DFT results

Compound & Space group & Case & Theory & Maximum local spin moment [μB] \\
\hline
SnZnSiO$_5$ & Amm2, no. 38 & neutral missing Sn atom (v$_\text{Sn}$), 48-atom supercell & PBEsol & 0.449 \\